crystal; space group; method; result
niccolite (nickel monoarsenide); -; r²SCAN; "solar-weighted absorptance of a planar surface 33 %; plasmonic FOM (−Re ε/Im ε) at 633 nm 0.69; reflectivity R(λ = 633 nm) 67 %; visible light transmittance of a film 10 nm thick 32 %; reflectance difference between polarizations at 633 nm 1 points; imaginary part of the interband dielectric function averaged over 800–2500 nm 34.3"
MgHgCd; Pnma, No. 62; r²SCAN; "solar-weighted absorptance of a planar surface 17 %; plasmonic FOM (−Re ε/Im ε) at 250 nm 3.77; reflectivity R(λ = 250 nm) 82 %; visible light transmittance of a film 10 nm thick 17 %; reflectance difference between polarizations at 250 nm 2 points"
PtBi2; P31m; r²SCAN+rVV10; solar-weighted absorptance of a planar surface 36 %
α-titanium silicocarbide; -; r²SCAN; "solar-weighted absorptance of a planar surface 46 %; plasmonic FOM (−Re ε/Im ε) at 800 nm 0.00; reflectivity R(λ = 800 nm) 55 %; visible light transmittance of a film 10 nm thick 22 %; reflectance difference between polarizations at 800 nm 8 points"